Formula & Space group & System & Functional & Result \\
\hline
PdNi$_{3}$Ge$_{4}$ & #6 & ε$_{biax}$ = -2.4% in the (010) plane & PET-OMat-S (machine-learned potential) & strain-induced change in total energy 4.776 meV per atom; average in-plane stress (σ$_{xx}$ + σ$_{yy}$)/2 (tensile > 0) -2.172 GPa \\
CdF$_{2}$ (cadmium(II) fluoride) & #136 & +2.4% biaxial (001) strain at constant perpendicular cell length & PET-MAD-S 1.6 (machine-learned potential) & strain-induced change in total energy 8.593 meV per atom; average in-plane stress (σ$_{xx}$ + σ$_{yy}$)/2 (tensile > 0) 3.542 GPa \\
ordered Hf$_{0.75}$Zr$_{0.25}$O$_{2}$ & #111 & ε$_{biax}$ = +2% in the (001) plane & DFT-PBE & strain-induced change in total energy 15.16 meV per atom; average in-plane stress (σ$_{xx}$ + σ$_{yy}$)/2 (tensile > 0) 10.46 GPa \\
Ir$_{2}$CoNi$_{5}$Si$_{8}$ & #6 & +4.5% biaxial (001) strain at constant perpendicular cell length & PET-OMat-S (machine-learned potential) & strain-induced change in total energy 59.21 meV per atom; average in-plane stress (σ$_{xx}$ + σ$_{yy}$)/2 (tensile > 0) 14.74 GPa \\
ZnS (zinc sulphide) & #156 & +6.75% [1$\bar{1}$00]/[11$\bar{2}$0] shear strain & Stillinger-Weber (force field) & strain-induced change in total energy 7.447 meV per atom; σ$_{shear}$ 2.033 GPa \\
AuCuSn$_{2}$ & #51 & +3% [010] uniaxial strain, lateral dimensions fixed & SevenNet-0 (machine-learned potential) & strain-induced change in total energy 4.584 meV per atom; uniaxial stress σ (positive in tension) 2.183 GPa \\
GeSi$_{2}$ & #15 & ε$_{biax}$ = -3.6% in the (001) plane & DFT (LDA) & strain-induced change in total energy 38.80 meV per atom; average in-plane stress (σ$_{xx}$ + σ$_{yy}$)/2 (tensile > 0) -9.032 GPa \\
V$_{5}$B$_{2}$Si & #140 & ε$_{biax}$ = +0.8% in the (100) plane & PET-OMat-S (machine-learned potential) & strain-induced change in total energy 2.133 meV per atom; average in-plane stress (σ$_{xx}$ + σ$_{yy}$)/2 (tensile > 0) 3.814 GPa \\